Calculated properties

ScPb2VO6 in P4/mmm by PET-OMat-S (machine-learned potential) => elastic constant C44 25.21 GPa, Poisson's ratio (Hill average) 0.341, longitudinal speed of sound in a polycrystal 5.236 km/s, transverse speed of sound in a polycrystal 2.574 km/s, elastic Debye temperature 365.9 K
LaLuAl₂O₆ in P4/mmm by SevenNet-0 (machine-learned potential) => elastic constant C44 108.6 GPa, Poisson's ratio (Hill average) 0.268, longitudinal speed of sound in a polycrystal 6.837 km/s, transverse speed of sound in a polycrystal 3.850 km/s, elastic Debye temperature 582.4 K
HfFe₄Ag in F4̄3m by DFT (r2SCAN) => elastic constant C44 100.8 GPa, largest spin moment on one atom 2.626 μB, Poisson's ratio (Hill average) 0.268, longitudinal speed of sound in a polycrystal 5.128 km/s, transverse speed of sound in a polycrystal 2.888 km/s, elastic Debye temperature 396.3 K
InGa5PSb5 in P3m1 by DFT-PBEsol => elastic constant C44 26.21 GPa, Poisson's ratio (Hill average) 0.267, Vickers hardness (empirical estimate) 4.335 GPa, longitudinal speed of sound in a polycrystal 4.076 km/s, transverse speed of sound in a polycrystal 2.298 km/s, elastic Debye temperature 250.4 K